Simulation summary

- Cl-terminated Si(100)-(2×1) (one Cl per dimer atom), one impact of a neutral 5 eV Cl atom, normal incidence, impact parameter 1.91 Å to Si (1.2 Å below the top) and 0.14 Å to another Si (2.5 Å below the top), slab at 0 K: r2SCAN+rVV10 on r2SCAN geometries (remark: not checked against measurements; one trajectory, not a mean) lasting energy change of the relaxed slab holding the Cl and whatever left it, at rest, relative to the untouched slab and the free projectile -1.55 eV